Calculated properties

Crystal & System & Theory & Remark & Result \\
\hline
amorphous HfO₂ surface bearing 6.7 OH groups per nm² & reaction HfCl4 → HfCl3* + Cl* at a full inhibitor layer of imidazole (bound by imidazole + OH* → C3H3N2* + H2O; 3.3 per nm²), 1.19 nm² supercell, gas pressure 10 Pa & transition-state theory on rev-vdW-DF2//r2SCAN+rVV10 & not checked against measurements; from a constrained structure, not a true saddle; one patch of a glass that a learned potential made; with estimated vibrations & log10 of the rate constant from the adsorbed state in s⁻¹ at 250 °C 4.2 \\
amorphous SiO₂ surface bearing 4.1 OH groups per nm² & reaction RuCpEt(CO)2 → Ru(C5H5)Et(CO)* + CO (RuCpEt(CO)2 = dicarbonyl(cyclopentadienyl)(ethyl)ruthenium) at a full inhibitor layer of bis(dimethylamino)dimethylsilane (bound by SiMe2(NMe2)2 + H* → SiC4H12N* + C2H7N; 2.1 per nm²), less one molecule per cell,, 1.45 nm² supercell, gas pressure 10 Pa & transition-state theory on ωB97M-V//r2SCAN+rVV10 & not checked against measurements; from a constrained structure, not a true saddle; one patch of a glass that a learned potential made; the reference layer relaxed to a lower form; the slab has a lower form; with estimated vibrations & log10 of the rate constant from the adsorbed state in s⁻¹ at 250 °C -7.8 \\
bare Ru(0001) & reaction Hf(NMe2)4 → Hf(NMe2)3* + NMe2* (Hf(NMe2)4 = tetrakis(dimethylamido)hafnium) at a full inhibitor layer of 1-octanethiol (bound by OctSH → C8H17S* + ½ H2; 5.7 per nm²), less one molecule per cell,, 1.57 nm² cell, gas at 10 Pa & transition-state theory on rev-vdW-DF2//r2SCAN+rVV10 & not checked against measurements; from a constrained structure, not a true saddle; the inhibitors move aside, over an unknown barrier; the reference layer relaxed to a lower form; with estimated vibrations & log10 of the rate constant from the adsorbed state in s⁻¹ at 250 °C -43.7 \\
bare W(110) & reaction Mo(C6H6)2 → C12H11Mo* + H* (by C-H scission) at a full inhibitor layer of butanethiol (bound by BuSH → C4H9S* + ½ H2; 6.1 per nm²), less one molecule per cell,, 1.48 nm² cell, gas at 10 Pa & transition-state theory on rev-vdW-DF2//r2SCAN+rVV10 & not checked against measurements; from a constrained structure, not a true saddle; the inhibitors move aside, over an unknown barrier; the reference layer relaxed to a lower form; the top may be a constrained point on the way into the layer; with estimated vibrations & log10 of the rate constant from the adsorbed state in s⁻¹ at 250 °C -3.6; log10 of the reverse rate constant in s⁻¹ at 250 °C 8.4 \\